Computed values

With r²SCAN, we obtain for an In atom (bonded to 5 O; 3.37 Å from the defect) at an O vacancy holding two H (charge 0; as two H on metals; the missing O was bonded to 2 In and 2 Ga; nearest metals Ga at 2.2 Å, In at 2.3 Å, In at 2.4 Å, Ga at 2.5 Å and In at 3.4 Å) in amorphous phase of In-Ga-Zn-O with 2:3:1 cation stoichiometry (remark: such values missed their lab check, which had only other elements; a learned potential made the glass) a quadrupole coupling C_Q of ¹¹⁵In of 236 MHz and a field-gradient asymmetry η of 0.61.
With r²SCAN, we obtain for an In atom (bonded to 5 O; 3.06 Å from the defect) at an O vacancy holding two H (charge +2; as one H on metal and a hydroxyl; the missing O was bonded to 3 In and 1 Ga; nearest metals In at 2.0 Å, In at 2.2 Å, Ga at 2.4 Å, In at 2.8 Å and In at 3.8 Å) in amorphous indium gallium oxide with an atomic In:Ga ratio of 1:1 (remark: such values missed their lab check, which had only other elements; a learned potential made the glass) a quadrupole coupling C_Q of ¹¹⁵In of 171 MHz and a field-gradient asymmetry η of 0.87.
With LAK on r2SCAN geometries, we obtain for an In atom (bonded to 5 O at 2.08 to 2.27 Å) in amorphous indium gallium oxide with an atomic In:Ga ratio of 2:1 (pristine, quenched model 3) (remark: such values missed their lab check, which had only other elements; a learned potential made the glass) a quadrupole coupling C_Q of ¹¹⁵In of 333 MHz.
With r2SCAN with semicore states, we obtain for an In atom (bonded to 6 O at 2.13 to 2.26 Å) in amorphous indium zinc oxide with an atomic In:Zn ratio of 2:1 (pristine, quenched model 3) (remark: such values missed their lab check, which had only other elements; a learned potential made the glass; the sign means little, as η is near 1) a quadrupole coupling C_Q of ¹¹⁵In of 107 MHz.
Calculations on an In atom (bonded to 5 O at 2.08 to 2.19 Å) in amorphous phase of In-Ga-Zn-O with 2:1:3 cation stoichiometry (pristine, quenched model 5) with LAK on r2SCAN geometries (remark: such values missed their lab check, which had only other elements; a learned potential made the glass) yield a quadrupole coupling C_Q of ¹¹⁵In of 162 MHz.
Calculations on an In atom (bonded to 5 O; to 6 O without the defect; 3.78 Å from the defect) at interstitial H (charge -1; as a hydroxyl; nearest metals Zn at 2.3 Å, Zn at 2.3 Å, Zn at 2.6 Å, In at 2.6 Å and In at 2.6 Å) in amorphous indium zinc oxide with an atomic In:Zn ratio of 1:5 with HSE06 on r2SCAN geometries (remark: such values missed their lab check, which had only other elements; a learned potential made the glass; metals trap two of the electrons, and in HSE06 such forms are almost never as stable as charge +1) yield a quadrupole coupling C_Q of ¹¹⁵In of 265 MHz.
Calculations on an In atom (bonded to 6 O; 3.16 Å from the defect) at an O vacancy with one H 3.5 Å away (charge -1; as H on metal; the missing O was bonded to 1 In and 3 Zn; the metals nearest to the vacant site are Zn at 1.5 Å, Zn at 2.0 Å, Zn at 2.1 Å, In at 2.1 Å and In at 3.5 Å) in amorphous In-Zn oxide (In:Zn = 1:3) with r²SCAN (remark: such values missed their lab check, which had only other elements; a learned potential made the glass; it may ionize in a larger cell; metals trap two of the electrons, and in HSE06 such forms are almost never as stable as charge +1) yield a quadrupole coupling C_Q of ¹¹⁵In of -339 MHz and a field-gradient asymmetry η of 0.42.
Calculations on an In atom (bonded to 4 O; 3.59 Å from the defect) at an O vacancy holding two H (charge 0; as two H on metals; the missing O was bonded to 1 In and 3 Zn; nearest metals Zn at 1.8 Å, In at 1.8 Å, Zn at 2.2 Å, Zn at 2.7 Å and In at 3.2 Å) in amorphous indium zinc oxide with an atomic In:Zn ratio of 1:2 with HSE06 on r2SCAN geometries (remark: such values missed their lab check, which had only other elements; a learned potential made the glass) yield a quadrupole coupling C_Q of ¹¹⁵In of -247 MHz.
With LAK on r2SCAN geometries, we obtain for an In atom (neighbours O at 2.09, 2.11, 2.16 and 2.25 Å; H at 1.77 Å; nearest metal In at 3.21 Å; 1.77 Å from the defect) at interstitial H (charge -1; as H on metal; nearest metals In at 1.8 Å, Zn at 2.0 Å, In at 2.6 Å, Ga at 3.0 Å and Ga at 3.2 Å) in amorphous phase of In-Ga-Zn-O with 4:1:1 cation stoichiometry (remark: such values missed their lab check, which had only other elements; a learned potential made the glass; usually not the lowest form at this charge) a quadrupole coupling C_Q of ¹¹⁵In of -350 MHz and a field-gradient asymmetry η of 0.82.
With LAK on r2SCAN geometries, we obtain for an In atom (with a share of the trapped electrons; neighbours O at 2.15, 2.18, 2.20, 2.27 and 2.31 Å; nearest metal Zn at 2.62 Å; 2.53 Å from the defect) at interstitial H (charge -1; as a hydroxyl; nearest metals Ga at 2.4 Å, In at 2.5 Å, Ga at 2.5 Å, Zn at 2.6 Å and Zn at 2.6 Å) in amorphous In-Ga-Zn oxide (In:Ga:Zn = 5:1:6) (remark: such values missed their lab check, which had only other elements; a learned potential made the glass; it may ionize in a larger cell; metals trap two of the electrons, and in HSE06 such forms are almost never as stable as charge +1; includes a lasting rearrangement of the glass) a quadrupole coupling C_Q of ¹¹⁵In of -173 MHz and a field-gradient asymmetry η of 0.42.
Calculations on an In atom (bonded to 5 O and 1 H; to 5 O without the defect; 1.80 Å from the defect) at an O vacancy holding one H (charge +1; as H on metal; the missing O was bonded to 3 In and 1 Zn; nearest metals In at 1.8 Å, In at 2.0 Å, Zn at 2.2 Å, In at 2.4 Å and In at 3.4 Å) in amorphous indium zinc oxide with an atomic In:Zn ratio of 5:1 with r²SCAN (remark: such values missed their lab check, which had only other elements; a learned potential made the glass; includes a lasting rearrangement of the glass) yield a quadrupole coupling C_Q of ¹¹⁵In of -165 MHz and a field-gradient asymmetry η of 0.87.
With r²SCAN, we obtain for an In atom (with a share of the trapped electrons; neighbours O at 2.12, 2.14, 2.20 and 2.27 Å; nearest metal In at 2.78 Å; 6.19 Å from the defect) at interstitial H (charge -1; as a hydroxyl; nearest metals Ga at 2.3 Å, Ga at 2.5 Å, Ga at 2.5 Å, Ga at 2.6 Å and In at 3.0 Å) in amorphous indium gallium oxide with an atomic In:Ga ratio of 1:2 (remark: such values missed their lab check, which had only other elements; a learned potential made the glass; metals trap two of the electrons, and in HSE06 such forms are almost never as stable as charge +1; includes a lasting rearrangement of the glass) a quadrupole coupling C_Q of ¹¹⁵In of -259 MHz and a field-gradient asymmetry η of 0.64.
With LAK on r2SCAN geometries, we obtain for an In atom (bonded to 4 O and 1 H; to 5 O without the defect; 1.93 Å from the defect) at an O vacancy with one H 3.7 Å away (charge -1; as H on metal; the missing O was bonded to 2 In and 1 Ga; the metals nearest to the vacant site are In at 2.0 Å, In at 2.0 Å, In at 3.4 Å, In at 3.4 Å and In at 3.5 Å) in amorphous indium gallium oxide with an atomic In:Ga ratio of 3:1 (remark: such values missed their lab check, which had only other elements; a learned potential made the glass; metals trap two of the electrons, and in HSE06 such forms are almost never as stable as charge +1) a quadrupole coupling C_Q of ¹¹⁵In of -108 MHz.
Calculations on an In atom (bonded to 5 O at 2.05 to 2.24 Å) in amorphous phase of In-Ga-Zn-O with 10:1:1 cation stoichiometry (pristine, quenched model 7) with r2SCAN with semicore states (remark: such values missed their lab check, which had only other elements; a learned potential made the glass) yield a quadrupole coupling C_Q of ¹¹⁵In of -165 MHz.
With LAK on r2SCAN geometries, we obtain for an In atom (bonded to 5 O; 2.59 Å from the defect) at an O vacancy (charge +2; the missing O was bonded to 2 In and 1 Ga; nearest metals Ga at 2.3 Å, In at 2.5 Å, In at 2.6 Å, Zn at 2.9 Å and In at 3.1 Å) in amorphous In-Ga-Zn oxide (In:Ga:Zn = 3:2:1) (remark: such values missed their lab check, which had only other elements; a learned potential made the glass; the sign means little, as η is near 1) a quadrupole coupling C_Q of ¹¹⁵In of -239 MHz.
With r²SCAN, we obtain for an In atom (bonded to 5 O; 3.37 Å from the defect) at an O vacancy (charge +2; the missing O was bonded to 2 In and 1 Ga; nearest metals Ga at 1.7 Å, In at 2.1 Å, In at 2.3 Å, In at 3.2 Å and Ga at 3.3 Å) in amorphous phase of In-Ga-Zn-O with 3:1:1 cation stoichiometry (remark: such values missed their lab check, which had only other elements; a learned potential made the glass) a quadrupole coupling C_Q of ¹¹⁵In of -183 MHz and a field-gradient asymmetry η of 0.52.
With LAK on r2SCAN geometries, we obtain for an In atom (bonded to 5 O; 3.37 Å from the defect) at an O vacancy holding one H (charge +1; as H on metal; the missing O was bonded to 4 In; nearest metals In at 1.9 Å, In at 2.2 Å, In at 2.2 Å, In at 2.7 Å and In at 3.4 Å) in In$_{2}$O$_{3}$ in the amorphous state (remark: such values missed their lab check, which had only other elements; a learned potential made the glass) a quadrupole coupling C_Q of ¹¹⁵In of 325 MHz.
With LAK on r2SCAN geometries, we obtain for an In atom (bonded to 4 O; to 5 O without the defect; 2.61 Å from the defect) at an O vacancy (charge +2; the missing O was bonded to 1 In, 1 Ga and 1 Zn; nearest metals Ga at 1.9 Å, Zn at 2.0 Å, In at 2.6 Å, Ga at 3.3 Å and Ga at 3.3 Å) in amorphous In-Ga-Zn oxide (In:Ga:Zn = 2:1:2) (remark: such values missed their lab check, which had only other elements; a learned potential made the glass; includes a lasting rearrangement of the glass) a quadrupole coupling C_Q of ¹¹⁵In of 266 MHz.
With r2SCAN with semicore states, we obtain for an In atom (bonded to 5 O at 2.08 to 2.32 Å) (the higher in coupling of 2 such) in amorphous phase of In-Ga-Zn-O with 5:1:3 cation stoichiometry (pristine, quenched model 6) (remark: such values missed their lab check, which had only other elements; a learned potential made the glass) a quadrupole coupling C_Q of ¹¹⁵In of 326 MHz.
With r²SCAN, we obtain for an In atom (bonded to 5 O; 3.59 Å from the defect) at an O vacancy holding one H (charge -1; as H on metal; the missing O was bonded to 2 In and 1 Zn; nearest metals In at 1.8 Å, In at 1.9 Å, Zn at 2.2 Å, Ga at 3.3 Å and Zn at 3.5 Å) in amorphous InGaZnO$_{4}$ quenched at 3 K/ps (remark: such values missed their lab check, which had only other elements; a learned potential made the glass; it may ionize in a larger cell; metals trap two of the electrons, and in HSE06 such forms are almost never as stable as charge +1) a quadrupole coupling C_Q of ¹¹⁵In of -99 MHz and a field-gradient asymmetry η of 0.73.
With r²SCAN, we obtain for an In atom (bonded to 5 O; 3.19 Å from the defect) at interstitial H (charge -1; as a hydroxyl; nearest metals Zn at 2.6 Å, Zn at 2.7 Å, Zn at 2.9 Å, Ga at 3.0 Å and In at 3.2 Å) in amorphous In-Ga-Zn oxide (In:Ga:Zn = 1:3:6) (remark: such values missed their lab check, which had only other elements; a learned potential made the glass; it may ionize in a larger cell; metals trap two of the electrons, and in HSE06 such forms are almost never as stable as charge +1; the sign means little, as η is near 1) a quadrupole coupling C_Q of ¹¹⁵In of 122 MHz and a field-gradient asymmetry η of 0.93.
With LAK on r2SCAN geometries, we obtain for an In atom (bonded to 6 O at 2.10 to 2.31 Å) in amorphous indium gallium oxide with an atomic In:Ga ratio of 1:5 (pristine, quenched model 6) (remark: such values missed their lab check, which had only other elements; a learned potential made the glass; the sign means little, as η is near 1) a quadrupole coupling C_Q of ¹¹⁵In of -154 MHz.
Calculations on an In atom (bonded to 5 O at 2.07 to 2.28 Å) in amorphous phase of In-Ga-Zn-O with 1:1:2 cation stoichiometry (pristine, quenched model 7) with r2SCAN with semicore states (remark: such values missed their lab check, which had only other elements; a learned potential made the glass) yield a quadrupole coupling C_Q of ¹¹⁵In of 319 MHz.
Calculations on an In atom (bonded to 6 O; 2.03 Å from the defect) at an O vacancy (charge +2; the missing O was bonded to 2 In and 1 Ga; nearest metals In at 2.0 Å, In at 2.3 Å, Ga at 2.5 Å, In at 3.1 Å and In at 3.4 Å) in amorphous phase of In-Ga-Zn-O with 2:1:1 cation stoichiometry with LAK on r2SCAN geometries (remark: such values missed their lab check, which had only other elements; a learned potential made the glass; includes a lasting rearrangement of the glass) yield a quadrupole coupling C_Q of ¹¹⁵In of 285 MHz.
With r²SCAN, we obtain for an In atom (bonded to 5 O; 2.60 Å from the defect) at interstitial H (charge +1; as a hydroxyl; nearest metals In at 2.6 Å, Zn at 2.6 Å, In at 2.6 Å, In at 2.7 Å and In at 3.2 Å) in amorphous indium zinc oxide with an atomic In:Zn ratio of 1:1 (remark: such values missed their lab check, which had only other elements; a learned potential made the glass) a quadrupole coupling C_Q of ¹¹⁵In of -350 MHz and a field-gradient asymmetry η of 0.86.
With LAK on r2SCAN geometries, we obtain for an In atom (bonded to 6 O; 2.63 Å from the defect) at interstitial H (charge -1; as a hydroxyl; nearest metals Ga at 2.3 Å, Zn at 2.5 Å, In at 2.6 Å, In at 2.8 Å and Zn at 2.8 Å) in amorphous In-Ga-Zn oxide (In:Ga:Zn = 3:1:2) (remark: such values missed their lab check, which had only other elements; a learned potential made the glass; it may ionize in a larger cell; metals trap two of the electrons, and in HSE06 such forms are almost never as stable as charge +1) a quadrupole coupling C_Q of ¹¹⁵In of -145 MHz.
Calculations on an In atom (bonded to 4 O at 2.05 to 2.11 Å) in amorphous In-Ga-Zn oxide (In:Ga:Zn = 1:4:1) (defect-free, quenched sample 8) with LAK on r2SCAN geometries (remark: such values missed their lab check, which had only other elements; a learned potential made the glass) yield a quadrupole coupling C_Q of ¹¹⁵In of 219 MHz.